RbInO2 (space group R-3m) | r2SCAN | G-modulus 51 GPa | tensile modulus 131 GPa
TlBiOF2 (space group P4/nmm) | optB86b-vdW | cell volume per atom 18.9 Å^3/atom
Ti7O6N3 (space group P-6), no spin | PBE | G-modulus 125 GPa | tensile modulus 315 GPa
NaGdHgO3 (space group P21/m) | r2SCAN | cell volume per atom 15.6 Å^3/atom